DFT results

| Formula | Case | Theory | Remark | Solution energy (taking up bixbyite Dy2O3 and giving off rutile TiO2) [eV per Dy] | Change in the vacuum level difference across the slab relative to the undoped slab (surface closer to the dopants minus surface farther away) [eV] |
|---|---|---|---|---|---|
| 6-cation-layer unsupported (101) slab of anatase TiO2 (space group I41/amd) | p(2×1), clean surfaces, 2 Dy on Ti sites plus 1 O vacancy per 39 Å², dopants one cation layer below the surface | r2SCAN on r2SCAN+rVV10 geometries | not checked against measurements | 0.811 | -0.44 |